Calculated properties

r2SCAN+DMFT at 600 K with a fixed double counting, paramagnetic gives CaFe4As12 in Im-3 (double counting: fixed, bands: r2scan, kelvin: 600) a paramagnet's gap by DMFT of 0.0 eV and a mass enhancement by DMFT of 1.49.

r2SCAN+U predicts that Na3CrF5 in Cm has a calculated least direct gap of 2.37 eV.